First-principles data

crystal	space group	system	functional	remark	result
silicon	-	substitutional Au neighboring substitutional C (AuSi–CSi), charge -1, spin 1, about C3v symmetry, nucleus: Si with 4 Si at 2.36 to 2.37 Å, 5.97 Å from the atom with the most spin, mean of 6 alike	HSE	the isotropic part lacks core polarization	isotropic ²⁹Si hyperfine coupling a -14.4 MHz; axial ²⁹Si hyperfine coupling b (A∥ = a + 2b) -2.18 MHz
Si-doped m-ZrO₂ (P21/c), 6.25 cat% Si	-	clamped to the polar phase's (111) plane at +2% biaxial strain, in its own lowest orientation, one quasi-random Zr30Si2O64 cell	GGA-PBEsol	not checked against measurements	shortest edge of the pseudocubic cell 4.962 Å; middle edge of the pseudocubic cell 5.170 Å; longest edge of the pseudocubic cell 5.278 Å
α-In₂Se₃-structured In₂S₃ single layer	-	relaxed from a polar start, fourfold metal below and sixfold above	r2SCAN+rVV10	not checked against measurements; another form is lower than the polar one	thickness between its outer atomic planes 6.36 Å; height of the middle anion above the metals' mean 0.377 Å; out-of-plane 2D polarization (positive upward) -14.51 pC/m; electrostatic potential step (vacuum above minus below) -1.639 V
adsorbed HCOOH on Rh(111) with preadsorbed CH₃C at 4.0 per nm²	-	1.01 nm² cell	optB88-vdW//rev-vdW-DF2	the same calculation in rev-vdW-DF2 missed its lab check on clean surfaces; an adsorbed state may be short-lived	change in adsorption energy from the clean surface (positive if weaker) -0.04 eV
amorphous InGaZnO4 with 6.9 OH per nm²	-	F atom (bonded to Si; F-Si 1.63 Å; one of 2 alike) of intact adsorbed SiF4, coverage 0.86 per nm²	r2SCAN ΔSCF on r2SCAN+rVV10 geometries	not checked against measurements; one small patch, and a learned potential made the glass; the surface is metastable, as it has a lower form; a bond of the surface opens	core-level F 1s binding-energy shift (relative to F bonded to Si in gaseous SiF4) -4.02 eV; initial-state part of the F 1s shift (relative to F bonded to Si in gaseous SiF4) -2.50 eV; final-state (screening) part of the F 1s shift (relative to F bonded to Si in gaseous SiF4) -1.52 eV
NbN	P-6m2	Nb migration by the vacancy mechanism, self-diffusion, rich limits set by the pure elements or spontaneous vacancies, ignoring other compounds	PBEsol on r2SCAN geometries	the same calculation in r2SCAN missed its lab check; diffusion in real samples may be far faster	activation energy of diffusion with equilibrium vacancies (Nb-rich) 6.85 eV; activation energy of diffusion with equilibrium vacancies (N-rich) 4.19 eV
2H-molybdenum disulphide	P6₃/mmc, no. 194	F replacing S neighboring interstitial H (F(S)–Hᵢ), 2H polytype, at the measured lattice, charge 0, Cs symmetry, atom: the defect's H, with 1 Mo and 1 F as neighbours	r²SCAN	-	on-site force constant (stiffest axis, with all other atoms held) 16.2 eV/Å²; on-site force constant (middle axis, with all other atoms held) 2.36 eV/Å²; on-site force constant (softest axis, with all other atoms held) 1.48 eV/Å²; harmonic zero-point energy with H less that with D 63 meV
the gas-phase dissociative ionization e⁻ + Si(O)Me2 → Si(O)Me⁺ + CH3 + 2 e⁻	-	-	B2GP-PLYP-D3(BJ)//ωB97X-D3(BJ)	not checked against measurements	thermochemical threshold energy at 0 K 11.65 eV